clean copper (111) surface, reaction CoCp2 → C10H9Co* + H* (by C-H scission; CoCp2 = bis(cyclopentadienyl)cobalt) at a full inhibitor layer of acetic acid (bound by AcOH → C2H3O2* + ½ H2; 6.7 per nm²), less one molecule per cell,, 1.48 nm² supercell
functional: optB88-vdW//r²SCAN+rVV10
remark: not checked against measurements; the inhibitors move aside, over an unknown barrier
apparent barrier (transition state vs. separated reactants): 1.24 eV
activation energy from the adsorbed state: 2.20 eV
ΔETS = ETS(with inhibitor) − ETS(without inhibitor), best site on each surface: 1.23 eV
reaction energy with the products still adsorbed, referenced to the separated reactants: 0.68 eV

amorphous silicon oxycarbide with 9% C and no H (modelled as Si42C10O64), reaction Si-O + HF → Si-F + H-O of one molecule with one Si-O bond, at one 1.6 Å bond picked as typical, with the attacked Si bonded to 3 O and 1 C, and the leaving O to 2 Si at an angle of 131° to the bond
functional: PBE0-D3(BJ) on r²SCAN+rVV10 geometries
remark: barely checked against measurements; the glass is a bond-switching model; probably about 0.2 eV too low, to judge by coupled cluster on molecules; the attacked bond doesn't fully break; a higher saddle may lie on the way
saddle-point energy (isolated molecule + pristine glass taken as zero): 1.27 eV
activation energy relative to the molecule's lowest-energy state next to the bond: 1.63 eV

amorphous Si3N4 with 4.3 NH2 and 4.3 NH per nm², reaction N-H* + Ru(EtCp)2 → N-Ru(EtCp)* + EtCpH (Ru(EtCp)2 = bis(ethylcyclopentadienyl)ruthenium) at a full inhibitor layer of butylamine (bound by BuNH2 → C4H11N*; 1.7 per nm²), less one molecule per cell,, 1.16 nm² cell
functional: ωB97M-V//r²SCAN+rVV10
remark: not checked against measurements; an unconfirmed saddle; its edge-sharing tetrahedra may be unusually reactive; one patch of a glass that a learned potential made; the slab has a lower form
apparent barrier (transition state vs. separated reactants): 1.95 eV
activation energy from the adsorbed state: 3.14 eV
ΔETS = ETS(with inhibitor) − ETS(without inhibitor), best site on each surface: -0.04 eV

clean cobalt (0001) surface, reaction MoO2Cl2 → MoO2Cl* + Cl* at a full inhibitor layer of acetic acid (bound by AcOH → C2H3O2* + ½ H2; 6.8 per nm²), 1.47 nm² supercell
functional: r²SCAN+rVV10
remark: not checked against measurements; the top may be a constrained point on the way into the layer
apparent barrier (transition state vs. separated reactants): 0.08 eV

bare Mo(110), reaction MoO2(acac)2 → C10H13MoO6* + H* (by C-H scission; MoO2(acac)2 = bis(acetylacetonato)dioxomolybdenum) at a full inhibitor layer of (dimethylamino)trimethylsilane (bound by SiMe3(NMe2) → SiC5H14N* + ½ H2; 2.0 per nm²), less one molecule per cell,, 1.54 nm² cell
functional: optB88-vdW//r²SCAN+rVV10
remark: not checked against measurements; its electronic state is in doubt
apparent barrier (transition state vs. separated reactants): -4.99 eV
activation energy from the adsorbed state: 0.22 eV
ΔETS = ETS(with inhibitor) − ETS(without inhibitor), best site on each surface: 0.75 eV
reaction energy with the products still adsorbed, referenced to the separated reactants: -5.64 eV

a-Al2O3 with a surface OH coverage of 7.2 per nm², reaction O-H* + GaMe3 → O-GaMe2* + CH4 (GaMe3 = trimethylgallium), 1.11 nm² supercell
functional: ωB97M-V//r²SCAN+rVV10
remark: r2SCAN+rVV10 missed its lab check on barriers; one patch of a glass that a learned potential made; the slab has a lower form
apparent barrier (transition state vs. separated reactants): -0.73 eV

a-HfO2 with a surface OH coverage of 6.7 per nm², reaction [I]* + Hf(NMe2)4 → NMe2* + [I]Hf(NMe2)3 (Hf(NMe2)4 = tetrakis(dimethylamido)hafnium) at a full inhibitor layer of iodoethane (bound by EtI → C2H5* + I*; 1.7 per nm²), less one molecule per cell,, 1.19 nm² supercell
functional: HSE06-D3(BJ)//r²SCAN+rVV10
remark: not checked against measurements; from a constrained structure, not a true saddle; one patch of a glass that a learned potential made; the constraint may raise the top
apparent barrier (transition state vs. separated reactants): -0.33 eV
activation energy from the adsorbed state: 1.40 eV

clean tungsten (110) surface, reaction Mo(MeCp)(CO)2(NO) → Mo(MeCp)(CO)(NO)* + CO* (Mo(MeCp)(CO)2(NO) = dicarbonyl(methylcyclopentadienyl)(nitrosyl)molybdenum) at a full inhibitor layer of (dimethylamino)trimethylsilane (bound by SiMe3(NMe2) → SiC5H14N* + ½ H2; 2.0 per nm²), 1.48 nm² supercell
functional: optB88-vdW//r²SCAN+rVV10
remark: not checked against measurements; from a constrained structure, not a true saddle; the inhibitors move aside, over an unknown barrier; the top may be a constrained point on the way into the layer
apparent barrier (transition state vs. separated reactants): -0.04 eV
ΔETS = ETS(with inhibitor) − ETS(without inhibitor), best site on each surface: 5.53 eV

vitreous La2Si2O7, reaction La-O + H2O → La-OH + H-O of one molecule with one La-O bond, at a representative 2.64 Å La–O bond, with the attacked La coordinated by 8 O, and the leaving O by 1 Si and 3 La at 94°, 98° and 113° to that bond
functional: rev-vdW-DF2 on r²SCAN+rVV10 geometries
remark: barely checked against measurements; a learned potential made the glass; other bonds change too; probably about 0.2 eV too low, to judge by coupled cluster on molecules; the search is unsure in glasses with a metal; the attacked bond doesn't fully break; a higher saddle may lie on the way
saddle-point energy (isolated molecule + pristine glass taken as zero): 0.47 eV
activation energy relative to the molecule's lowest-energy state next to the bond: 1.25 eV

amorphous WO3 with 4.1 OH/nm² (model of the native oxide on W), reaction O-H* + Hf(NMe2)4 → O-Hf(NMe2)3* + HNMe2 (Hf(NMe2)4 = tetrakis(dimethylamido)hafnium) at a full inhibitor layer of trimethoxy(propyl)silane (bound by Si(nPr)(OMe)3 + H* → SiC5H13O2* + CH4O; 2.0 per nm²), 1.46 nm² supercell
functional: HSE06-D3(BJ)//r²SCAN+rVV10
remark: not checked against measurements; from a constrained structure, not a true saddle; its electronic state is in doubt; one patch of a glass that a learned potential made
apparent barrier (transition state vs. separated reactants): 0.40 eV
activation energy from the adsorbed state: 1.02 eV
ΔETS = ETS(with inhibitor) − ETS(without inhibitor), best site on each surface: 1.65 eV

a-Ta2O5 with a surface OH coverage of 4.7 per nm², reaction O-[C3H9Si]* + HfCl4 → O-HfCl3* + [C3H9Si]Cl at a full inhibitor layer of (dimethylamino)trimethylsilane (bound by SiMe3(NMe2) + H* → SiC3H9* + C2H7N; 3.9 per nm²), less one molecule per cell,, 1.27 nm² supercell
functional: r²SCAN+rVV10
remark: not checked against measurements; one patch of a glass that a learned potential made; the slab has a lower form
apparent barrier (transition state vs. separated reactants): 1.15 eV
activation energy from the adsorbed state: 2.02 eV
reaction energy with the products still adsorbed, referenced to the separated reactants: 0.27 eV
E(separated products) − E(separated reactants): -0.08 eV

Cu2O(100) with bridging OH at an areal density of 5.6/nm², standing in for copper's native oxide, reaction Ru(EtCp)2 → C14H17Ru* + H* (by C-H scission, and then H2O leaves to the gas; Ru(EtCp)2 = bis(ethylcyclopentadienyl)ruthenium) at a full inhibitor layer of ethanol (bound by EtOH + OH* → C2H5O* + H2O; 5.6 per nm²), less one molecule per cell,, 1.43 nm² supercell
functional: r²SCAN+rVV10
remark: not checked against measurements; from a constrained structure, not a true saddle; the highest top is that of the by-product's leaving
apparent barrier (transition state vs. separated reactants): 1.14 eV
activation energy from the adsorbed state: 1.90 eV
energy of an earlier top, at which the bonds change (relative to the separated reactants): 0.88 eV

bare (010) surface plane of NiSi (Pnma indexing, shortest cell edge along b), reaction MoCl5 → MoCl4* + Cl* at a full inhibitor layer of (dimethylamino)trimethylsilane (bound by SiMe3(NMe2) → SiC5H14N* + ½ H2; 0.9 per nm²), 1.13 nm² supercell
functional: rev-vdW-DF2//r²SCAN+rVV10
remark: not checked against measurements; an unconfirmed saddle; the slab has a lower form
apparent barrier (transition state vs. separated reactants): -3.15 eV

porous carbon-doped oxide (SiCOH) with a methyl-to-silicon ratio of 2:3 (Si27C18O45H54 supercell), reaction Si-CH3 + NH3 → Si-NH2 + CH4 of one molecule with one Si-CH3 bond, attack at the Si of one SiO3C1 unit, 1.84 Å bond taken as typical, leaving C attached to 3 H and 1 Si at 109°, 111° and 112° to this bond
functional: rev-vdW-DF2 on r²SCAN+rVV10 geometries
remark: barely checked against measurements; the glass is a bond-switching model; probably about 0.2 eV too low, to judge by coupled cluster on molecules
saddle-point energy (isolated molecule + pristine glass taken as zero): 2.17 eV
activation energy relative to the molecule's lowest-energy state next to the bond: 2.53 eV

bare Ru(0001), reaction Ti(NMe2)4 → Ti(NMe2)3* + NMe2* (Ti(NMe2)4 = tetrakis(dimethylamido)titanium), 1.01 nm² cell
functional: RPBE//r²SCAN+rVV10
remark: r2SCAN+rVV10 missed its lab check on barriers
apparent barrier (transition state vs. separated reactants): 1.24 eV

methylated amorphous SiO2 (a model of SiOCH), with 2.8 Si-CH3 and 1.4 OH per nm², reaction O-H* + Ru(dmbd)(CO)3 → O-Ru(CO)3(dmbd·H)* (Ru(dmbd)(CO)3 = tricarbonyl(2,3-dimethylbutadiene)ruthenium) at a full inhibitor layer of bis(dimethylamino)dimethylsilane (bound by SiMe2(NMe2)2 + H* → SiC4H12N* + C2H7N; 0.7 per nm²), 1.45 nm² cell
functional: r²SCAN+rVV10
remark: not checked against measurements; one patch of a glass that a learned potential made; the slab may have a lower form
apparent barrier (transition state vs. separated reactants): 2.61 eV
activation energy from the adsorbed state: 3.22 eV
ΔETS = ETS(with inhibitor) − ETS(without inhibitor), best site on each surface: 2.08 eV
reaction energy with the products still adsorbed, referenced to the separated reactants: 1.87 eV

OH-terminated 4H-SiC(0001) (one OH per surface Si atom), reaction O-H* + MoCl5 → O-MoCl4* + HCl, 0.98 nm² supercell
functional: HSE06-D3(BJ)//r²SCAN+rVV10 with a ωB97M-V cluster correction
remark: r2SCAN+rVV10 missed its lab check on barriers; a higher saddle may lie on the way; on the hexagonally stacked one of this polytype's two terraces
apparent barrier (transition state vs. separated reactants): 0.15 eV

clean C54-TiSi2(001) surface, reaction [C4H12NSi]* + Hf(NMe2)4 → NMe2* + [C4H12NSi]Hf(NMe2)3* (Hf(NMe2)4 = tetrakis(dimethylamido)hafnium) at a full inhibitor layer of bis(dimethylamino)dimethylsilane (bound by SiMe2(NMe2)2 → SiC4H12N* + C2H6N*; 1.3 per nm²), 1.57 nm² supercell
functional: r²SCAN+rVV10
remark: not checked against measurements; from a constrained structure, not a true saddle; other bonds change too; the slab has a lower form
apparent barrier (transition state vs. separated reactants): 2.84 eV
activation energy from the adsorbed state: 3.53 eV

bare TiN(100), reaction [C4H9S]* + Mo(C6H6)2 → [C4H9S]Mo(C6H6)* + C6H6 at a full inhibitor layer of butanethiol (bound by BuSH → C4H9S* + ½ H2; 5.6 per nm²), less one molecule per cell,, 1.78 nm² cell
functional: rev-vdW-DF2//r²SCAN+rVV10
remark: not checked against measurements; a structure isn't fully relaxed; from a constrained structure, not a true saddle; the reference layer relaxed to a lower form
apparent barrier (transition state vs. separated reactants): 3.23 eV

vitreous GeSe2, reaction Se-Se + HF → Se-F + H-Se of one molecule with one Se-Se bond, lowest-lying among such bonds considered
functional: r²SCAN on r²SCAN+rVV10 geometries
remark: barely checked against measurements; a learned potential made the glass; probably about 0.2 eV too low, to judge by coupled cluster on molecules
saddle-point energy (isolated molecule + pristine glass taken as zero): 1.01 eV

amorphous TiO2 with 4.1 OH per nm², reaction O-[C4H12NSi]* + MoO2Cl2 → O-MoOCl2(O[C4H12NSi])* at a full inhibitor layer of bis(dimethylamino)dimethylsilane (bound by SiMe2(NMe2)2 + H* → SiC4H12N* + C2H7N; 2.0 per nm²), 1.46 nm² cell
functional: r²SCAN+rVV10
remark: not checked against measurements; one patch of a glass that a learned potential made
apparent barrier (transition state vs. separated reactants): -0.18 eV
activation energy from the adsorbed state: 1.01 eV
reaction energy with the products still adsorbed, referenced to the separated reactants: -1.08 eV

amorphous hydrogenated silicon carbonitride (a-SiCN:H) containing 39 at.% hydrogen (Si36N22C28H54 model), reaction Si-CH3 + HCl → Si-Cl + CH4 of one molecule with one Si-CH3 bond, lowest-lying among such bonds considered
functional: r²SCAN on r²SCAN+rVV10 geometries
remark: barely checked against measurements; the glass is a bond-switching model; probably about 0.2 eV too low, to judge by coupled cluster on molecules; a higher saddle may lie on the way
saddle-point energy (isolated molecule + pristine glass taken as zero): 0.84 eV

model ruthenium native oxide, disordered RuO2 on Ru(0001), OH density 3.8 per nm², reaction O-H* + Ru(tmm)(CO)3 → O-Ru(CO)3(tmm·H)* (Ru(tmm)(CO)3 = tricarbonyl(trimethylenemethane)ruthenium) at a full inhibitor layer of butanethiol (bound by BuSH + OH* → C4H9S* + H2O; 3.8 per nm²), less one molecule per cell,, 1.57 nm² supercell
functional: r²SCAN+rVV10
remark: not checked against measurements; a higher saddle may lie on the way; an unconfirmed saddle; its electronic state is in doubt; one patch of a glass that a learned potential made; the reference layer relaxed to a lower form
apparent barrier (transition state vs. separated reactants): 1.23 eV
ΔETS = ETS(with inhibitor) − ETS(without inhibitor), best site on each surface: 1.32 eV

amorphous hydrogenated silicon carbonitride (a-SiCN:H) containing 21 at.% hydrogen (Si46N32C26H28 model), reaction Si-N + H2O → Si-OH + H-N of one molecule with one Si-N bond, for one typical Si–N bond of length 1.79 Å, Si bound to 3 N and 1 C, departing N bound to 3 Si, Si–N–Si angles of 116° and 120° to this bond
functional: rev-vdW-DF2 on r²SCAN+rVV10 geometries
remark: barely checked against measurements; the glass is a bond-switching model; this glass's gap and easiest reactions may be those of defects; probably about 0.2 eV too low, to judge by coupled cluster on molecules; the attacked bond doesn't fully break; a higher saddle may lie on the way
saddle-point energy (isolated molecule + pristine glass taken as zero): 1.43 eV
activation energy relative to the molecule's lowest-energy state next to the bond: 1.90 eV